With HISS, we obtain for interstitial oxygen near the interface between amorphous HfO₂ and the underlying amorphous In₂O₃ (0.3 Å into the amorphous HfO2 from interface 2, bonded to 1 Hf + 2 O at charge +2, bonded to 3 Hf at charge -2) (remark: one site in one model; a metastable level in HSE06; the glass itself may hold the carrier; the same calculation in HSE06 missed its lab check) a thermodynamic transition level ε(+1/0) relative to the valence band maximum of amorphous In₂O₃ of 0.63 eV.